In11S16 (No. 115) | r2SCAN | r2SCAN superconducting gap anisotropy on the Fermi surface 58 % | clean-limit coherence length (r2SCAN) 423 nm | London magnetic penetration depth of the defect-free crystal from r2SCAN 127 nm | λ⟨ω²⟩ (r2SCAN) 227 meV² | Allen-Dynes logarithmic average frequency ωln calculated with the r2SCAN functional 13.9 meV
ZrNb7 (No. 166) | r2SCAN | r2SCAN superconducting gap anisotropy on the Fermi surface 14 % | clean-limit coherence length (r2SCAN) 7 nm | London magnetic penetration depth of the defect-free crystal from r2SCAN 49 nm | λ⟨ω²⟩ (r2SCAN) 390 meV² | Allen-Dynes logarithmic average frequency ωln calculated with the r2SCAN functional 9.6 meV
Zr6NbN8 (Cm) | r2SCAN | r2SCAN superconducting gap anisotropy on the Fermi surface 34 % | clean-limit coherence length (r2SCAN) 108 nm | London magnetic penetration depth of the defect-free crystal from r2SCAN 66 nm | λ⟨ω²⟩ (r2SCAN) 973 meV² | Allen-Dynes logarithmic average frequency ωln calculated with the r2SCAN functional 31.5 meV
La5Ni2Al3 (Cmcm) | r2SCAN | r2SCAN superconducting gap anisotropy on the Fermi surface 17 % | clean-limit coherence length (r2SCAN) 31 nm | London magnetic penetration depth of the defect-free crystal from r2SCAN 138 nm | λ⟨ω²⟩ (r2SCAN) 146 meV² | Allen-Dynes logarithmic average frequency ωln calculated with the r2SCAN functional 9.4 meV